DFT results

Within HSE06, orthorhombic ordered MgS0.2Se0.8 (Imm2) is found to have a mean atomic volume of 25.5 Å3/atom.
A neutral copper vacancy (V_{Cu}) (site 4 of 5) in orthorhombic Pt4NiCu11 intermetallic (Fmmm) (32-atom cell, from the pure elements) was studied in BEEF-vdW (remark: doubtful: it includes the strain energy of another functional's geometry), where its energy of formation equals 1.01 eV.
A neutral indium vacancy (V_{In}) (next to 1 In and 3 Se) in monoclinic In2GaSe3 (indium gallium selenide) (C2/m) (36-atom cell, from the pure elements) was studied in HSE06+D3(BJ) (remark: doubtful: it includes the strain energy of another functional's geometry), where its energy of formation equals 3.65 eV.
Indium incorporated on the aluminum sublattice (In_{Al}) (next to 2 Ni and 6 Ru) in rhombohedral Ru6NiAl7 intermetallic (R-3) (1 in 14) was studied in LAK (remark: doubtful: it includes the strain energy of another functional's geometry), where its energy of substitution equals 2.12 eV.
Neutral hydrogen at an interstitial site (H_{i}) in tetragonal FePd9Ag2 intermetallic (P4/mmm) (24-atom cell) was studied in r²SCAN, where its DOS within ~0.4 eV of E_F equals 0.762 states/eV per atom, its spin polarisation near the Fermi level equals -25.42 %, its net magnetic moment of the simulation cell (spin only) equals 10.92 μB and its largest atomic spin magnetic moment equals 3.498 μB.
Within PBEsol, the (0001) face of rhombohedral VMo4 intermetallic (R-3m) (8.9 Å film) is found to have a DOS within ~0.2 eV of E_F of 0.970 states/eV per atom.
Within LDA, tetragonal ordered Rb2S0.5Se0.5 (P4/mmm) (remark: doubtful: it includes the strain energy of another functional's geometry) is found to have an enthalpy of formation of -1.10 eV/atom.
VWMoPd (I4mm) was studied in PBEsol, where its Debye temperature Θ_D from the average sound velocity equals 375.0 K.